First-principles data

Compound; Space group; Case; expt.; Theory; Remark; Result
C40 chromium disilicide; P6₂22, hexagonal; point defect Cl(Si), on 1 of 18 sublattice sites; -; r²SCAN; -; "unit-cell parameter a 4.398 Å; unit-cell parameter c 6.394 Å; average distance from the dopant site to its 10 nearest neighbors 2.593 Å; change in average atomic volume 2.777 %"
ZrNbTe₄; P3̄m1, trigonal; -; -; rVV10; -; "unit-cell parameter a 3.864 Å; unit-cell parameter c 13.64 Å"
triclinic La₂W₂O₉; -; point defect Cd(W) (6-fold site), on 1 of 4 sublattice sites; -; HSE; -; "unit-cell parameter a 7.026 Å; cell parameter along the b axis 7.604 Å; unit-cell parameter c 7.341 Å; average distance from the dopant site to its 6 nearest neighbors 2.243 Å; change in average atomic volume 3.978 %"
Mg₂AgGaS₄; I4̄2m, tetragonal; -; -; HSE; -; "unit-cell parameter a 5.735 Å; unit-cell parameter c 10.77 Å; density ρ 3.322 g/cm3; average nearest-neighbor distance 2.361 Å; mean nearest-neighbour (NN) distance of sulfur for a coordination number of 4 2.438 Å"
Ba₂MgAl₂As₄; C2/m, monoclinic; -; -; r²SCAN; -; "unit-cell parameter a 15.90 Å; cell parameter along the b axis 4.059 Å; unit-cell parameter c 7.591 Å; density ρ 4.675 g/cm3; average nearest-neighbor distance 2.679 Å; conventional unit-cell parameter β 108.8 °"
MgNiIn₅; P4/mmm, tetragonal; point defect Ag(Mg), on 1 of 4 sublattice sites; -; r²SCAN; -; "unit-cell parameter a 4.470 Å; unit-cell parameter c 7.681 Å; average distance from the dopant site to its 12 nearest neighbors 3.179 Å; change in average atomic volume -0.468 %"
TaW₃Mo₄; Pmmm, orthorhombic; vanadium-for-W substitution (site 2 of 2), on 1 of 12 sublattice sites; -; r²SCAN; -; "unit-cell parameter a 3.164 Å; cell parameter along the b axis 4.482 Å; unit-cell parameter c 8.967 Å; average distance from the dopant site to its 8 nearest neighbors 2.732 Å; change in average atomic volume -0.478 %"
SnGe₄Si; Pm, monoclinic; point defect In(Sn) (next to 3 Ge and 1 Si), on 1 of 4 sublattice sites; -; r²SCAN; -; "unit-cell parameter a 7.098 Å; cell parameter along the b axis 4.050 Å; unit-cell parameter c 10.08 Å; average distance from the dopant site to its 4 nearest neighbors 2.584 Å; change in average atomic volume -0.181 %"
Mn₃Rh₂Se₈; C2/m, monoclinic; point defect Mo(Mn) (site 1 of 2), on 1 of 6 sublattice sites; -; r²SCAN; not the ground state; "unit-cell parameter a 12.62 Å; cell parameter along the b axis 7.314 Å; unit-cell parameter c 6.463 Å; average distance from the dopant site to its 6 nearest neighbors 2.615 Å; change in average atomic volume -0.699 %"
hexagonal lanthanum sesquioxide; P3̄m1, trigonal; -; a = 3.938, c = 6.136 Å (hexagonal); GGA-PBEsol; -; "unit-cell parameter a 3.906 Å; unit-cell parameter c 6.040 Å"
TiHf₂NbTe₈; P1, triclinic; point defect Br(Te) (site 8 of 8), on 1 of 16 sublattice sites; -; r2SCAN+D3(BJ); -; "unit-cell parameter a 3.831 Å; cell parameter along the b axis 6.654 Å; unit-cell parameter c 13.96 Å; average distance from the dopant site to its 3 nearest neighbors 2.778 Å; change in average atomic volume -0.402 %"
hexagonal tungstia; P6/mmm, hexagonal; point defect Ti(W), Ti doping level: 11.1%; -; r²SCAN; -; "unit-cell parameter a 7.390 Å; unit-cell parameter c 3.805 Å; average distance from the dopant site to its 6 nearest neighbors 1.928 Å; change in average atomic volume 0.523 %"
chalcopyrite cadmium tin diarsenide; -; point defect Zr(Sn), Zr doping level: 25%; -; r²SCAN; -; "unit-cell parameter a 6.138 Å; unit-cell parameter c 12.06 Å; average distance from the dopant site to its 4 nearest neighbors 2.606 Å; change in average atomic volume -0.027 %"
Ga2AlSb3; P31m; -; -; r²SCAN; -; "unit-cell parameter a 7.506 Å; unit-cell parameter c 7.142 Å"
ordered Ba₀.₅Sr₀.₅SeO₃; R3̄, rhombohedral; point defect S(Se), on 1 of 8 sublattice sites; -; HSE; -; "unit-cell parameter a 5.826 Å; unit-cell parameter c 18.39 Å; average distance from the dopant site to its 3 nearest neighbors 1.529 Å; change in average atomic volume -0.680 %"
Ge₂SiC; Pm, monoclinic; point defect Ga(Si) (next to 3 C), on 1 of 6 sublattice sites; -; r²SCAN; -; "unit-cell parameter a 6.344 Å; cell parameter along the b axis 3.489 Å; unit-cell parameter c 8.720 Å; average distance from the dopant site to its 3 nearest neighbors 2.112 Å; change in average atomic volume 0.771 %"